Calculated properties

MnP-type NiSi with Sb substituted on Si sites at the (111) twin boundary (one Si atom replaced by solute per 1.14 nm² of GB, 1.6 Å from the boundary plane) was studied in r2SCAN meta-GGA (remark: not checked against measurements), where its solute binding energy relative to a substitutional site in bulk NiSi, negative if bound equals -0.52 eV.
Within r2SCAN+rVV10, Si substituting for Ni at the coincidence interface of Pnma NiSi(010) with two sheets of graphene (4:21 surface-cell matching with a 12.6° twist, graphene strained in plane by 2.4% and 1%, one antisite per 1.13 nm²) (remark: not checked against measurements; an idealized interface, with no sites tried inside the graphene) is found to have a lowest segregation energy, referenced to a substitutional site in bulk NiSi (negative values favour segregation) of -2.47 eV.